Calculated properties

Formula  Space group  System  Method  Electron work function [eV]
NiH  Fm-3m  (001) surface, 7.4 Å film  GGA-PBE  4.84
Zr3CN2  #164  (10-10) face, 11.3 Å thick film  LDA  3.88
Ta2NbC3 (tantalum niobium carbide)  #71  (001) face, 19.0 Å thick film  GGA-PBEsol  4.35
rocksalt YSb  #225  (001) face, 15.3 Å thick film  GGA-PBE  4.05
1T-CrTe2  #164  atomically thin sheet, number of layers: 4  rev-vdW-DF2  5.30
CoNi2Si6 (cobalt nickel silicide)  #71  (100) face, 3.8 Å thick film  r²SCAN  4.69
GaAs (gallium arsenide)  -  (110) thin film, ca. 10 Å thick, outermost arsenic exchanged for nitrogen  PBE+D3  4.75
rocksalt ScN  #225  (001) face, 15.7 Å thick film  AM05  3.57